Calculations on a Zn atom (bonded to 4 O; 3.83 Å from the defect) at interstitial H (charge -1; as a hydroxyl; nearest metals Zn at 2.4 Å, Zn at 2.5 Å, Zn at 2.6 Å, In at 3.1 Å and Ga at 3.3 Å) in amorphous InGaZnO4 of low density (5.24 g/cm³) with r2SCAN meta-GGA (remark: not checked against measurements; a learned potential made the glass; metals trap two of the electrons, and in HSE06 such forms are almost never as stable as charge +1; includes a lasting rearrangement of the glass; without the cell's charged background, about 0.2 eV higher per unit of positive charge; with the core hole its sign may differ) yield an initial-state Zn 1s core-level binding energy shift relative to the Zn average in the defect-free film of -0.52 eV and an initial-state zinc 1s core-electron binding energy minus that of the same atom without the defect of 0.02 eV.